Calculated properties

Formula & Space group & Method & Heat of formation [eV atom⁻¹] \\
\hline
orthorhombic Ru$_2$CuNi & Pmmm & PET-OMat-S (machine-learned potential) & 0.3 \\
cubic BaCaSn$_2$O$_6$ & Fm$\bar{3}$m & DFT (PBE) & -2.1 \\